DFT results

When the (112) surface of LiLuMg18Se16S4 (P4/mmm) is calculated with r2SCAN+rVV10, the surface energy is 1.17 J m-2.
When a (10-10) slab of BaRbSb (P6_3/mmc) is calculated with DFT (r2SCAN), the surface energy is 0.36 J m-2.
When the (0001) surface of Bi3Po2Te2 (R-3m) is calculated with r2SCAN+rVV10, the surface energy is 0.17 J m-2.
When a (110) slab of PbSr2 (Fm-3m) is calculated with DFT (r2SCAN), the surface energy is 0.53 J m-2.
When a (11-20) slab of lithium bromide (LiBr) (P6_3/mmc) is calculated with DFT (r2SCAN), the surface energy is 0.25 J m-2.
We ran r2SCAN+rVV10 on the (201) surface of CaSnTe2 (C2/m) and found that its surface energy is 0.46 J m-2.
We ran DFT (r2SCAN) on a (010) slab of Ga24Zn7O4N26 (Imm2) (remark: may be polar) and found that its surface energy is 0.61 J m-2.
We ran DFT (r2SCAN) on a (102) slab of Ca6CBi2 (P4/mmm) (remark: perhaps lowered by a distortion) and found that its surface energy is 0.72 J m-2.
When a (01-12) slab of calcite-type scandium borate (R-3c) is calculated with DFT (r2SCAN), the surface energy is 1.13 J m-2.
When the (221) surface of Mo3Ir (Pm-3n) is calculated with DFT (r2SCAN), the surface energy is 3.06 J m-2.
We ran DFT (r2SCAN) on a (10-11) slab of Ni3CoGdCa (R3m) and found that its surface energy is 1.28 J m-2.
When a (11-20) slab of ScAcO3 (R-3c) is calculated with DFT (r2SCAN), the surface energy is 1.25 J m-2.
We ran DFT (r2SCAN) on the (221) surface of CoNi2Pt (P4/mmm) and found that its surface energy is 2.17 J m-2.
When a (001) slab of gallium antimonide (GaSb) (Pbam) is calculated with r2SCAN+rVV10, the surface energy is 0.59 J m-2.
We ran DFT (r2SCAN) on a (010) slab of TiRa2O4 (P2_1/c) and found that its surface energy is 0.63 J m-2.
We ran DFT (r2SCAN) on a (102) slab of Hf3CeO8 (P-1) and found that its surface energy is 1.26 J m-2.
We ran DFT (r2SCAN) on a (0001) slab of Ga2In6Sr3BaGe15 (R3) (remark: may be polar) and found that its surface energy is 0.76 J m-2.
We ran DFT-PBEsol on a (30-1) slab of Nb3Ti2Hf (C2/m) and found that its surface energy is 2.03 J m-2.
We ran DFT (r2SCAN) on a (110) slab of FeMn4As4 (I4/m) and found that its surface energy is 0.45 J m-2.
When a (01-12) slab of ZrSc3H4S2 (P3m1) is calculated with DFT-PBEsol, the surface energy is 0.91 J m-2.
When a (100) slab of PF3·2HF (P1) is calculated with r2SCAN+rVV10, the surface energy is 0.13 J m-2.
We ran r2SCAN+rVV10 on a (110) slab of La2Ba3Te10 (I4/mmm) and found that its surface energy is 0.46 J m-2.
When the (111) surface of Cs2SnI6 (Fm-3m) is calculated with DFT (r2SCAN), the surface energy is 0.07 J m-2.
When a (013) slab of Ga5Ta10GeC2 (Amm2) is calculated with DFT (r2SCAN), the surface energy is 2.45 J m-2.
We ran r2SCAN+rVV10 on a (110) slab of PbCa3Te4 (Pm-3m) and found that its surface energy is 0.59 J m-2.
We ran DFT (r2SCAN) on a (0001) slab of SnGaNaN2 (P6_3mc) (remark: may be polar) and found that its surface energy is 1.49 J m-2.
When a (010) slab of Sn2Mn3Li3 (Cmmm) is calculated with DFT (r2SCAN), the surface energy is 0.83 J m-2.
When the (211) surface of InCl (Fm-3m) is calculated with r2SCAN+rVV10 (remark: perhaps lowered by a distortion), the surface energy is 0.16 J m-2.
When a (11-1) slab of SiNOF5 (P1) is calculated with r2SCAN+rVV10 (remark: may be polar), the surface energy is 0.23 J m-2.
When a (10-13) slab of Zr4AlN3 (P6_3/mmc) is calculated with DFT-PBEsol, the surface energy is 2.19 J m-2.
We ran DFT (r2SCAN) on a (110) slab of orthorhombic silver indium sulfide (remark: may be polar) and found that its surface energy is 0.46 J m-2.
We ran DFT (r2SCAN) on the (100) surface of Bi2Ti2O7 (Ima2) and found that its surface energy is 0.76 J m-2.